PBEsol on HSE06 geometries predicts that a Nb_Hf-V_O pair in m-hafnia (charge -1, spin 1, on the O site with 4 Hf at a mean 2.20 Å, about C1 symmetry, nucleus: Nb with 6 O at 2.12 to 2.26 Å, part of the defect and with the most spin) has a net spin on the atom (in its Voronoi cell) of 1.291 electrons.
PBEsol on HSE06 geometries predicts that an Au_Si-Mn_i pair in Si (silicon) (charge 0, spin 2, about Cs symmetry, nucleus: Si with 4 Si at 2.35 to 2.42 Å and 1 Mn at 2.77 Å, 2.77 Å from the atom with the most spin) (remark: sensitive to the k-mesh) has a net spin on the atom (in its Voronoi cell) of 0.036 electrons.
r2SCAN on HSE06 geometries predicts that a defect pair of a substitutional Ga impurity at the Si site and a substitutional vanadium impurity at the Si site in 4H-silicon carbide (4H polytype, charge -1, spin 1/2, on the hexagonal site of Si and the quasi-cubic site of Si, about Cs symmetry, nucleus: Si with 4 C at 1.84 to 1.90 Å, 3.12 Å from the atom with the most spin, mean of 2 alike) has a net spin on the atom (in its Voronoi cell) of 0.008 electrons.
HSE06 predicts that a substitutional vanadium impurity at the Ti site in tetragonal STO (charge 0, spin 1/2, about C1 symmetry, nucleus: V with 6 O at 1.75 to 2.02 Å, part of the defect and with the most spin) (remark: some of the distortion may be the host's own) has a net spin on the atom (in its Voronoi cell) of 0.940 electrons, a net s spin on the atom (in its PAW sphere) of 0.006 electrons, a net p spin on the atom (in its PAW sphere) of 0.008 electrons and a net d spin on the atom (in its PAW sphere) of 0.929 electrons.